Computed values

Within DFT (PBEsol), cubic Ni4AgS8 [No. 216] is found to have a density of states within about 0.4 eV of the Fermi energy of 0.519 states/eV per atom. Cu_Ga in hexagonal CaRh3GaGe [No. 187] (1 out of 6) was studied in DFT (PBEsol), where its density of states within about 0.4 eV of the Fermi energy equals 0.544 states/eV per atom. MnAl6 [Cmcm] was studied in TM, where its density of states within about 0.4 eV of the Fermi energy equals 0.343 states/eV per atom. Within HISS, a neutral Fe vacancy in Fe2GaAl [Fm-3m] (32-atom cell) (remark: doubtful: the run may have ended in a false, metastable or unconverged electronic or spin state) is found to have a density of states within about 0.4 eV of the Fermi energy of 0.243 states/eV per atom, a DOS spin polarization near EF of -17.56 %, a total magnetic moment per cell of 34.51 μ_B and a maximum spin magnetic moment on a single atom of 2.627 μ_B. Within N12, V_Ni^0 (10-fold site) in monoclinic YFe4Ni8 [No. 12] (26 atoms/cell) is found to have a density of states within about 0.4 eV of the Fermi energy of 1.111 states/eV per atom, a DOS spin polarization near EF of -53.31 %, a total magnetic moment per cell of 26.41 μ_B and a maximum spin magnetic moment on a single atom of 2.480 μ_B. Ge substituting for Ga in ScIrGa [Pnma] (1 in 8) was studied in r2SCAN meta-GGA, where its density of states within about 0.4 eV of the Fermi energy equals 0.487 states/eV per atom. B_C (site 1 of 4) in monoclinic disilicon carbide [No. 8] (1 out of 12) was studied in HISS, where its density of states within about 0.4 eV of the Fermi energy equals 0.040 states/eV per atom. Within MS1, B_N (next to 4 Ti and 2 Zr) in tetragonal ordered Zr0.25Ti0.75N [No. 139] (1 out of 16) is found to have a density of states within about 0.4 eV of the Fermi energy of 0.375 states/eV per atom.